Simulation summary

Pt$_2$Se$_6$V (C2/m, #12), -4.5% (001) biaxial strain, out-of-plane dimension fixed
functional: PBE+D3(BJ)
magnetic moment per atom: 0.15 Bohr magnetons per atom

SrCd2Sb2 (P-3m1)
functional: PBE
softest optical mode frequency at q = 0 (negative if unstable): 42.17 cm^-1

Se (C2/m, #12)
functional: PBE+rVV10L
calculated band gap E$_g$: 0.00 eV
expt.: Se (hexagonal, P3121): band gap = 1.74 eV (300 K, direct)

Y3InGaN5 (R3m)
functional: LDA
remark: without LO-TO splitting
ω$_{max}$(Γ): 593 cm^-1